Calculated properties

With DFT-LDA, we obtain for a film, in (11-20) orientation, of FePt₂Au (~8 Å thick) a theoretical band-gap energy of 0.00 eV.
Calculations on LaRhGa₄Ge₂ (space group P4/mmm) with DFT (r2SCAN) yield a bulk modulus B0 of 93 GPa.
With DFT (PBEsol), we obtain for Mg₂Sc₆O (space group Fm-3m) a min. optical phonon freq. at Γ (imag. as negative) of 60.63 cm-1.
With DFT (r2SCAN), we obtain for Ga₃Al₂P₂Sb₃(010) surface (space group Cm) (6.2 Å thick) a surface energy σ of 0.72 J/m².
With DFT-LDA, we obtain for the (010) surface of In2AlSb3 (space group Cmc21) (9.1 Å film) (remark: doubtful: it includes the strain energy of another functional's geometry) a surface energy σ of 0.45 J/m².
Calculations on the (100) surface of ZrNi2Al5 (space group I4/mmm) (4.0 Å film) with hybrid DFT (HSE06) yield a near-Fermi-level density of states (DOS, window half-width ≈ 0.2 eV) of 0.586 states/eV per atom.
With DFT (PBEsol), we obtain for LaPd₃Ge (space group Imma) a Debye temperature derived from elastic moduli of 223.5 K.
Calculations on Ba₈ZnGa₂ (space group P-1) with optPBE-vdW yield a near-Fermi-level density of states (DOS, window half-width ≈ 0.4 eV) of 1.090 states/eV per atom.
With r²SCAN+rVV10, we obtain for neutral interstitial In in InAlI₄ (space group P2₁/m) (24-atom supercell, referenced to the pure elements) (remark: doubtful) a formation energy of 1.61 eV.
With hybrid DFT (HSE06), we obtain for Nb substituting for Ta (site 2 of 3) in Ta3MnGa2C2 (space group P3m1) (1 in 12) a near-Fermi-level density of states (DOS, window half-width ≈ 0.4 eV) of 0.245 states/eV per atom, a spin polarization P close to the Fermi level of 8.28 %, a M_tot per cell of 13.51 Bohr magnetons and a largest local magnetic moment (spin contribution) of 3.680 Bohr magnetons.
Calculations on the (010) surface of BaIrO5 (space group P-1) (11.6 Å film) with HSE12s (remark: doubtful) yield a theoretical band-gap energy of 0.36 eV.
With DFT (PBEsol), we obtain for Y₃Rh₂PdIn₃(10-10) surface (space group P-62m) (6.5 Å thick) an electron work function of 3.29 eV.
Calculations on a neutral Zn vacancy defect (next to 12 Zn) in AgZn₄ (space group I4/mmm) (25-atom supercell, Ag-rich conditions) with SOGGA (remark: doubtful: it includes the strain energy of another functional's geometry) yield a formation energy of 0.65 eV.
With TM, we obtain for LaAu₄(001) surface (space group I4/mmm) (9.7 Å thick) an electron work function of 3.86 eV.
Calculations on Sn at the Al position (site 2 of 3) in La₂Au₃AgAl₄ (space group C222) (1 out of 12) with r²SCAN+SOC yield a substitution energy E_sub of 0.43 eV.
With DFT (r2SCAN), we obtain for Cu2GeSeTe2 (space group Imm2) an average volume per atom of 25.0 Å3/atom.